{"formula": "amorphous In-Ga oxide (In:Ga = 1:5)", "case": "O atom (bonded to 2 Ga; to 3 Ga without the defect; 1.68 Å from the defect) at an O vacancy with two H 4.2 and 7.2 Å away (charge +2; as one H on metal and a hydroxyl; the missing O was bonded to 3 Ga; the metals nearest to the vacant site are Ga at 1.9 Å, Ga at 2.2 Å, Ga at 2.3 Å, Ga at 3.0 Å and Ga at 3.0 Å)", "xc": "HSE06 on r2SCAN geometries", "remark": "such values missed their lab check; a learned potential made the glass", "electric quadrupole coupling constant C_Q of the O-17 nucleus [MHz]": 6.12}
{"formula": "H/3C-SiC(001)-2×1", "case": "neutral Ge atom on Si's site, 1.52 nm² simulation cell", "xc": "HSE06-D3(BJ)//r2SCAN+rVV10", "remark": "r2SCAN+rVV10 missed its lab check", "ΔE(9→top), negative when favorable [eV]": -0.63, "E_seg(9→3), inter-row site, negative = favourable [eV]": -0.03, "ΔE_seg (L9 → L3, sub-dimer-row site), <0 favourable [eV]": 0.03}
{"formula": "non-crystalline In-Ga oxide of metal composition In:Ga = 3:1", "case": "O atom (bonded to 5 In at 2.23 to 2.56 Å), quenched structure 5, no defects", "xc": "r2SCAN with semicore states", "remark": "such values missed their lab check; a learned potential made the glass", "electric quadrupole coupling constant C_Q of the O-17 nucleus [MHz]": -1.37}
{"formula": "BH3* → BH2* + H* on Ru(0001) with 3.1 nm⁻² of preadsorbed N,N'-dimethylacetamidinate", "case": "1.59 nm² cell, Me-amd: N,N'-dimethylacetamidinate", "xc": "optB88-vdW//rev-vdW-DF2", "remark": "the same calculation in rev-vdW-DF2 missed its lab check on clean surfaces' barriers; the clean surface's cell may differ in width", "difference in gas-referenced transition-state energy between the covered and clean surfaces (covered − clean) [eV]": 0.19}
{"formula": "thermal ALD of CuAl on Al/Cu-terminated η2-CuAl(001) (axes b < c < a) from Cu(P(CH3)3)(acac), then AlI3, then H2", "case": "doses: 10 Pa for 2 s then 100 Pa for 10 s then 100 Pa for 10 s, with 5 s purges, acac: acetylacetonate", "xc": "a mean-field microkinetic model on rev-vdW-DF2 (worse than guessing on published processes)", "remark": "this model missed its lab check; growth from the precursor alone may be false; the model has no sink for the precursor's carbon, so any that stays limits growth; saturation is unsure, as dense layers rebuild the surface; no growth of CuAl; that may be false, as this functional puts deposition too far uphill", "net GPC (Al, 400 °C) [atoms/nm²]": 0.00, "net GPC (Cu, 400 °C) [atoms/nm²]": 0.00}
{"formula": "(2×1)-reconstructed Si0.5Ge0.5(100) surface with each dimer atom terminated by one hydrogen atom", "case": "etch step H2O2(g) → H2O (near the surface, with no covalent bond to it) + O (on the site's neighbour Si and a further Ge), with the surface's Si-Ge parted (the first reaction of H2O2 near the Si-Si back bond of (*Ge)(*GeH)(*Si)SiH), near the site: one Si that starts bonded to Si at 2.36, Si at 2.36, Si at 2.39 and Ge at 2.41 Å, 1.22 nm² cell", "xc": "r2SCAN+rVV10", "remark": "one random arrangement of the alloy", "ΔZPE‡ (relative to the adsorbed state) [eV]": -0.08, "change in zero-point energy from the separated reactants to the transition state [eV]": -0.04, "zero-point energy correction to the adsorption energy prior to reaction [eV]": 0.03, "ΔZPE of reaction, from isolated reactants to product [eV]": 0.04}
{"formula": "m-hafnium oxide", "case": "Hf-site Ba neighboring interstitial H, M_tot = 1 μ_B at q = -2, M_tot = 0 μ_B at q = -3", "xc": "DD-r2SCAN", "remark": "one charge is never the lowest (negative U)", "(-2/-3) charge transition level above the VBM [eV]": 2.96, "(-2/-3) charge transition level below the CBM [eV]": 3.62}
{"formula": "aqueous Ge(OH)3-OGe(OH)3 + HF2⁻ reaction (Ge–O cleavage, GeO2 cluster model)", "case": "microsolvated by 6 extra waters, 1 mol/L etchant, associative route", "xc": "B3LYP-D4/C-PCM", "remark": "this method missed its lab check", "Gibbs energy change at 25 °C on going from the structure at the foot of the ωB97M-V barrier to the one at its top [kJ/mol]": -2.7}
{"formula": "aqueous Si(CH3)(NH2)2-NHSiH3 + H2PO4⁻ reaction (Si–N cleavage, SiCN cluster model)", "case": "microsolvated by 3 extra waters, 1 mol/L etchant, associative route", "xc": "PBE0-D3(BJ)/SMD//B3LYP-D4", "remark": "this method missed its lab check", "ΔG_PC relative to isolated reactants (T = 25 °C) [kJ/mol]": -59.8}
{"formula": "non-crystalline In-Zn oxide of metal composition In:Zn = 1:5", "case": "O atom (bonded to 4 Zn; 3.59 Å from the defect) at interstitial H (charge +1; as a hydroxyl; nearest metals Zn at 2.4 Å, Zn at 2.4 Å, Zn at 2.5 Å, Zn at 2.6 Å and Zn at 2.7 Å)", "xc": "HSE06 on r2SCAN geometries", "remark": "such values missed their lab check; a learned potential made the glass; includes a lasting rearrangement of the glass; the sign means little, as η is near 1", "electric quadrupole coupling constant C_Q of the O-17 nucleus [MHz]": -1.66}
{"formula": "reaction Si3H8* → SiH3SiH2* + SiH3* on Ni-terminated δ-Ni2Si(100) (axes b < a < c) precovered with 2.9 CH2CHCH2 per nm²", "case": "periodic surface cell of 1.05 square nanometres", "xc": "optB88-vdW//rev-vdW-DF2", "remark": "the same calculation in rev-vdW-DF2 missed its lab check on clean surfaces' barriers; the layer rearranges into a higher form than its reference, and a lower one may exist; an adsorbate has partly split; it may split as it lands", "activation energy from the adsorbed reactant [eV]": 0.67}
{"formula": "beta-silicon nitride", "case": "Si-site C neighboring a N vacancy, N site surrounded by 3 Si atoms averaging 1.73 Å away, m_tot(q = 0) = 1 μB, m_tot(q = -1) = 0 μB, q = -1 not in its ground-state configuration", "xc": "HSE06", "generalized coordinate change ΔQ, charge states 0/-1 [amu^½ Å]": 2.74, "maximum displacement of any atom between the q = 0 and q = -1 geometries [Å]": 0.35}
{"formula": "monoclinic zirconia", "sg": "P21/c", "case": "Zr-site Bi, charge 0, spin 1/2, about C1 symmetry, nucleus: O with 3 Zr at 2.13 to 2.26 Å and 1 Bi at 2.35 Å, 2.35 Å from the atom with the most spin", "xc": "PBEsol on HSE06 geometries", "remark": "this charge is never the stable one", "isotropic hyperfine interaction with the oxygen-17 nucleus [MHz]": -20.1, "uniaxial hyperfine constant b of the oxygen-17 nucleus (A∥ = a + 2b) [MHz]": -8.82, "C_Q(¹⁷O) [MHz]": -2.03, "net unpaired spin inside the atomic Voronoi polyhedron [electrons]": 0.060}
{"formula": "rhombohedral ZnInGaO4 (indium gallium zinc oxide)", "sg": "R3m", "case": "Zn-site Sn, ordered model, q = +2, n_def = 1×10²⁰ cm⁻³, T = 300 K, BTE-RTA without phonon-carrier scattering", "xc": "r2SCAN + T-matrix and Boltzmann transport", "remark": "this method missed its lab check on dopants that give free carriers; the defect's scattering is probably a little low; the real, disordered material conducts heat much less well", "mean free path below which phonons carry 50% of the heat [nm]": 200}
{"formula": "zinc-blende AlAs", "sg": "F-43m", "case": "interstitial H, net spin 0 μB at charge +1 and 1 μB at charge 0", "xc": "HISS", "remark": "one charge is never the lowest (negative U); from an extrapolated curve; such values missed their lab check", "Franck–Condon energy E_FC in final charge state 0, from the ground-state geometry of initial charge state +1 [eV]": 0.95}
{"formula": "Pt(CH3)2(cod) adsorbed on Pt(111)", "case": "cod: 1,5-cyclooctadiene", "xc": "rev-vdW-DF2", "remark": "this method missed its lab check", "adsorbate binding energy (negative = attractive) [eV]": -2.10, "energy of formation from Pt(s), CH4(g) and H2(g) [eV]": 7.82}